| crystal | symmetry | method | result |
|---|---|---|---|
| Y8InGa3O2 | Pm | r2SCAN | calculated band gap 0.0 eV |
| Sc₃NiCu₂ | Cmmm | r2SCAN | lattice constant a 4.535 Å; lattice constant b 13.56 Å; lattice constant c 3.216 Å; density 5.383 g/cm³; mean distance to the nearest neighbour 2.750 Å; shortest distance between two atoms 2.730 Å |
| Ca₄ZnCu₅Al₂ | Amm2 | PET-MAD-S 1.6 (machine-learned potential) | bulk modulus 58 GPa |
| MgYCu | P6̄2m | OFR2 | volume 21 Å³/atom |